{"formula": "monoclinic Br2H4O2V", "sg": "#12", "xc": "HSE06", "remark": "not the ground state", "calculated band gap [eV]": 3.5}
{"formula": "Cu2In", "sg": "C2/c", "case": "+1.2% biaxial strain in the (010) plane", "xc": "MS-B86bl", "calculated band gap [eV]": 0.0}
{"formula": "Li2TlGaTe4", "sg": "I-4", "case": "+2% uniaxial strain along [001]", "xc": "HSE06", "calculated band gap [eV]": 1.7}
{"formula": "monoclinic CdGaNaTe3", "sg": "#8", "xc": "PBEsol", "calculated band gap [eV]": 0.4}
{"formula": "Pt3Au2", "sg": "P-3m1", "case": "+3% biaxial strain in the (11-20) plane, other dimensions held", "xc": "HSE06", "calculated band gap [eV]": 0.0}
{"formula": "monoclinic Li3PSe3Te", "sg": "#8", "xc": "DD-PBE0", "calculated band gap [eV]": 2.9}
{"formula": "In4GaAsSb4", "sg": "Imm2", "xc": "HSE06", "calculated band gap [eV]": 0.2}
{"formula": "tetragonal RuTa", "sg": "#129", "case": "cell parameters taken from VRu", "xc": "PBEsol", "calculated band gap [eV]": 0.0}
{"formula": "CdZn4Se3Te2", "sg": "R3m", "xc": "LDA", "calculated band gap [eV]": 0.0}
{"formula": "Zn5HgS2Te4", "sg": "P3m1", "xc": "HSE06", "calculated band gap [eV]": 0.6}
{"formula": "orthorhombic F6NO2V", "sg": "#65", "case": "under an applied pressure of 4 GPa", "xc": "DSH", "calculated band gap [eV]": 7.8}
{"formula": "monoclinic Ag2CdGeSe3Te", "sg": "#8", "xc": "HSEsol", "calculated band gap [eV]": 0.7}
{"formula": "monoclinic CaK2Mg2Te4", "sg": "#12", "xc": "r2SCANh", "calculated band gap [eV]": 3.0}
{"formula": "orthorhombic AsGa2In2P3", "sg": "#35", "xc": "mBEEF", "calculated band gap [eV]": 1.1}
{"formula": "monoclinic AuSn", "sg": "#11", "xc": "optPBE-vdW", "calculated band gap [eV]": 0.0, "lab value": "AuSn (B8_1, P63/mmc): band gap = 0 eV (a metal, no gap)"}
{"formula": "monoclinic LaNaSe4Sr2", "sg": "#10", "case": "under biaxial strain of -1.5% in the (001) plane, other dimensions fixed", "xc": "M06-SX", "calculated band gap [eV]": 2.4}
{"formula": "hexagonal Al3CuLa3Si2", "sg": "#189", "xc": "HSE06", "calculated band gap [eV]": 0.0}
{"formula": "Cs2KMoF6", "sg": "Fm-3m", "xc": "Hartree-Fock", "calculated band gap [eV]": 13.1}
{"formula": "In2GaAlAs3P", "sg": "Cm", "case": "+2% biaxial strain in the (001) plane", "xc": "DD-RSH-CAM", "calculated band gap [eV]": 1.1}
{"formula": "trigonal barium disilicide", "sg": "#164", "case": "under an applied pressure of 0.5 GPa", "xc": "HSE06", "calculated band gap [eV]": 0.0, "lab value": "BaSi2 (orthorhombic, BaSi2 type, Pnma) at ambient pressure: band gap = 1.3 eV (300 K, indirect; one of two listed values)"}
{"formula": "trigonal Co9Ta2Ti", "sg": "#164", "case": "under biaxial strain of +3% in the (0001) plane, other dimensions fixed", "xc": "HSE06", "calculated band gap [eV]": 0.0}
{"formula": "trigonal Ge2Sn", "sg": "#164", "case": "+1% biaxial strain parallel to (0001)", "xc": "HSE12", "calculated band gap [eV]": 0.0}
{"formula": "antiperovskite InNSc3", "sg": "#221", "case": "uniaxial strain ∥ [111]: -1%", "xc": "LDA", "calculated band gap [eV]": 0.0}
{"formula": "monoclinic Cl4RbSTa", "sg": "#5", "xc": "r2SCAN+D3(BJ)", "calculated band gap [eV]": 2.8}